DFT results

We ran rev-vdW-DF2 on the reaction MoH2Cp2* → MoHCp2* + H* on Mo(321) precovered with 1.8 (Cp) per nm² (1.67 nm² surface supercell) (remark: this method missed its lab check on clean surfaces' barriers; any barrier to entering the layer is left out) and found that its energy of the transition state relative to the gas-phase reactant is -3.35 eV.

When the reaction SiCl2F2* → SiCl2F* + F* on Ru/Si-terminated CsCl-type RuSi(110) precovered with 12.3 F per nm² (0.97 nm² surface supercell) is calculated with optB88-vdW//rev-vdW-DF2 (remark: the same calculation in rev-vdW-DF2 missed its lab check on clean surfaces' barriers; the layer has a lower arrangement that the search missed; the surface itself rearranges; counts from the reactant's rearranged layer; may include a further rebuilding of the surface; only an estimate, as no saddle converged), the energy of the transition state relative to the gas-phase reactant is 1.68 eV and the energy of the transition state less that on the clean surface, both relative to the gas is 1.25 eV.

We ran RPBE//rev-vdW-DF2 on the reaction Ni(CH2CHCH2)(Cp)* → Ni(CH2CHCH2)* + (Cp)* on Al/Ni-terminated NiAl(110) precovered with 2.1 CH3CH(CH2)CH3 per nm² (0.94 nm² surface supercell) (remark: DFT didn't follow the whole path) and found that its energy of the transition state relative to the gas-phase reactant is 2.00 eV.

When SiH2Cl2* dissociation into SiHCl2* and H* on Si-terminated TaSi2(10-12) with 9.2 preadsorbed Cl atoms per nm² (1.53 nm² surface supercell) is calculated with RPBE//rev-vdW-DF2 (remark: the layer has a lower arrangement that the search missed; the barrier may be too high, as the path starts above the reactants' lowest state; the surface itself rearranges; counts from the reactant's rearranged layer; the top may be too high, as its layer is in a higher form than the reactant's; may include a further rebuilding of the surface; the layer is metastable), the energy of the transition state relative to the gas-phase reactant is 3.49 eV.